## NiAs-type BaO (space group P63/mmc), +2.4% uniaxial strain along [1-100], other dimensions held
DFT-PBEsol results
E_strain: 3.572 meV/atom
σ (uniaxial, tension positive): 2.613 GPa

## gallium aluminum nitride (GaAl2N3) (space group I4/mmm, #139), (001) in-plane biaxial strain of +1.6%
DFT-r2SCAN results
E_strain: 5.738 meV/atom
average in-plane stress (tensile positive): 6.618 GPa

## B4PAsSb2 (space group R3m), +0.5% uniaxial strain along [11-20]
PET-OMAD-S+D3(BJ) (machine-learned potential) results
E_strain: 0.251 meV/atom
σ (uniaxial, tension positive): 1.073 GPa

## chalcopyrite ZnGeP2 (space group I-42d), -1.5% biaxial strain in the (001) plane, other dimensions held
AM05 results
E_strain: 5.618 meV/atom
average in-plane stress (tensile positive): -2.994 GPa

## cesium silver telluride (Cs3AgTe) (space group P63/m, #176), uniaxial strain ∥ [0001]: -0.5%
DFT-r2SCAN results
E_strain: 0.101 meV/atom
σ (uniaxial, tension positive): -0.132 GPa

## ZrSn2S4Se2 (space group Cm, #8), (010) in-plane biaxial strain of +1.5%, no out-of-plane cell relaxation
rVV10 results
E_strain: 2.548 meV/atom
average in-plane stress (tensile positive): 1.048 GPa

## magnesium oxide (space group P3m1, #156), shear strain of +2.4% between the [1-100] and [11-20] directions
PET-OMat-S (machine-learned potential) results
E_strain: 1.122 meV/atom
shearing stress (τ): 1.213 GPa

## sodium lithium cadmium oxide (NaLiCdO2) (space group P3m1, #156), (11-20) in-plane biaxial strain of +3%, no out-of-plane cell relaxation
MACE-MPA-0 (machine-learned potential) results
E_strain: 8.954 meV/atom
average in-plane stress (tensile positive): 3.342 GPa

## orthorhombic tin monosulfide (space group Pnma, #62), (001) in-plane biaxial strain of -2.25%
DFT-r2SCAN results
E_strain: 3.304 meV/atom
average in-plane stress (tensile positive): -0.946 GPa

## strontium platinum oxide (SrPtO3) (space group Imma, #74), (100) in-plane biaxial strain of +2%
DFT-PBEsol results
E_strain: 9.293 meV/atom
average in-plane stress (tensile positive): 5.898 GPa

## Pb4STe3 (space group C2/m), -0.75% uniaxial strain along [010]
MACE-MPA-0 (machine-learned potential) results
E_strain: 0.259 meV/atom
σ (uniaxial, tension positive): -0.328 GPa

## hafnia (space group Pca21, #29), (001) in-plane biaxial strain of -3%, no out-of-plane cell relaxation
DFT-PBEsol results
E_strain: 37.48 meV/atom
average in-plane stress (tensile positive): -19.46 GPa

## silver copper fluoride (AgCuF6) (space group R-3, #148), (11-20) in-plane biaxial strain of +2.4%, no out-of-plane cell relaxation
SevenNet-0 (machine-learned potential) results
E_strain: 3.075 meV/atom
average in-plane stress (tensile positive): 1.303 GPa

## Ca2LaTaO6 (space group R-3), -1.6% biaxial strain in the (0001) plane
r2SCAN+rVV10 results
E_strain: 7.488 meV/atom
average in-plane stress (tensile positive): -5.282 GPa

## scandium tin telluride (ScSnTe) (space group P4/nmm, #129), (001) in-plane biaxial strain of +0.5%
SevenNet-0 (machine-learned potential) results
E_strain: 0.426 meV/atom
average in-plane stress (tensile positive): 0.531 GPa

## cinnabar (mercury sulfide), uniaxial strain ∥ [0001]: -0.75%
SCAN+rVV10 results
E_strain: 0.171 meV/atom
σ (uniaxial, tension positive): -0.283 GPa